Calculated properties

1. ThSi2-type yttrium disilicide in I41/amd, No. 141, Y 3d core electrons, reference: yttrium, in space group 194: r2SCAN BE relative to EF 156.37 eV, core-level binding energy shift 0.57 eV, ΔBE (initial-state contribution) 0.33 eV, screening contribution to the core-level shift 0.23 eV
2. Cr3BO6 in Pnma, at 300 K: r2SCAN+U 50% thermal conductivity accumulation frequency at 100 nm grain size 136 1/cm, 90% thermal conductivity accumulation frequency at 100 nm grain size 255 1/cm
3. Sr2NF in Fd-3m: r2SCAN centroid of the Sr-projected phonon DOS 136 1/cm, centroid of the N-projected phonon DOS 347 1/cm, centroid of the F-projected phonon DOS 162 1/cm
4. MgHfNi2Bi2 in I-42d, electrons: r2SCAN + SOC (remark: The undoped crystal's own electrons and holes change the coefficient by 10 μV/K or more up to 10¹⁸ per cm³ at 300 K, up to 10²⁰ at 600 K and up to 10²⁰ at 900 K, and the second set's often at heavier doping and lower temperature too. Those values, of which some even have their sign reversed, hang on the gap, and on giving electrons and holes the same relaxation time. HSE06 gives these bands a gap of 0.26 eV) 600 K Seebeck coefficient when doped to 1e+18 carriers per cubic centimeter 18 μV K⁻¹, 600 K Seebeck coefficient when doped to 1e+19 carriers per cubic centimeter -121 μV K⁻¹, 600 K Seebeck coefficient when doped to 1e+20 carriers per cubic centimeter -297 μV K⁻¹, 600 K Seebeck coefficient when doped to 1e+21 carriers per cubic centimeter -135 μV K⁻¹